Computed values

formula; symmetry; case; functional; result
Co2InP(001); Pmmn; without spin polarization; r2SCAN; vacuum work function 3.58 eV
CuBe2BS4; I-4; temperature: 300; HSE06; c-axis κ_l at room temperature obtained by solving the BTE at the HSE06 level 21.40 W/(m K)
CuI(201); C2/m; -; r2SCAN+rVV10; surface energy per unit area 0.15 J/m²
LuCl3; R-3c; -; r2SCAN; average volume per atom 27.1 Å3/atom